Within DFT-HSE06, an N atom (bonded to 3 Ga at 1.84 to 1.85 Å; 0.0 Å from the defect's centre; 0.9 Å into the GaN from the interface at the N face (000-1) of GaN) at an N dangling bond (backed by three Ga) (charge -1; 0.9 Å into the GaN from the interface at the N face (000-1) of GaN) in a stack of Si3N4/GaN (polar faces) (remark: one small model of the interface) is found to have an intrinsic-atomic-orbital (IAO) charge of N (ground state) of -0.93 e.